Computed values

Crystal, System, Theory, Remark, "Barrier height of the easiest single hop taking H2 to one H on metal and an OH group, charge state 0 [eV]", "Lowest Em (single H2 hop, q = 0) [eV]"
interstitial H2 in a-InGaZnO4, averaged over void-adjacent sites, HSE06 (relaxed in HSE06), a learned potential made the glass; not checked against measurements, 0.50, 0.95